Within HSE06 hybrid DFT, ScMg6LiO8 (P4/mmm) is found to have a calculated band gap of 5.99 eV. Within HSE06 hybrid DFT, Sr2K3Cl7 (I4/mmm) is found to have a calculated band gap of 5.69 eV. Within HSE06 hybrid DFT, Rh2Ni3Fe (C2/m) is found to have a calculated band gap of 0.00 eV. Zn2Cu9Ca (I4_1/amd) was studied in r2SCAN meta-GGA, where its calculated band gap equals 0.00 eV.